| formula | space group | case | method | net magnetic moment [μB per atom] | experiment |
|---|---|---|---|---|---|
| MnFe4Pd2Ni3 | P4mm | +0.75% uniaxial strain along [100] | DFT-PBE | 1.75 | - |
| tetragonal MnFePd₂ | P4/mmm | on the lattice of MnFeNi2 | WC | 1.30 | - |
| orthorhombic CsVTeO₆ | Imma | - | DFT (r2SCAN) | 0.00 | - |
| trigonal HfZrCrN₃ | P3m1 | -0.75% uniaxial strain along [1-100] | hybrid DFT (HSE06) | 0.00 | - |
| trigonal WV₃Se₆Te₂ | P3m1 | - | rev-vdW-DF2 | 0.21 | - |
| monoclinic LiFeSb₂O₇ | C2 | - | PBE+U | 0.00 | - |
| L21 Fe2CoGa | Fm-3m | - | PW91 | 1.59 | saturation moment per atom = 1.27 μB (L2_1) |
| hexagonal MnP | P6₃/mmc | on the lattice of MnAs | DFT-PBEsol | 1.29 | unstrained MnP (Pnma): saturation moment per atom = 0.65 μB (single crystal, 0 K) |
| tetragonal La₂Co₂AlAs | P4mm | - | DFT-PBE | 0.14 | - |
| orthorhombic LuVAg | Fmm2 | - | DFT-PBEsol | 0.00 | - |
| rhombohedral Ru₂NiCo | R3̄m | - | DFT-PBEsol | 0.23 | - |
| orthorhombic Fe₃Co₄PtPd₄ | Pmm2 | -1.5% biaxial strain in the (010) plane | vdW-DF2 | 1.43 | - |
| tetragonal TiAuCu₂ | P4/mmm | -3% biaxial strain in the (001) plane | DFT-PBE | 0.15 | - |
| cubic CoNiRh₄S₈ | F4̄3m | - | DFT-PBE | 0.07 | - |
| orthorhombic Cr₂SeTe | Pmn2₁ | +2.4% uniaxial strain along [100] | DFT-PBEsol | 0.00 | - |
| CoAg | P-6m2 | - | DFT (r2SCAN) | 0.91 | - |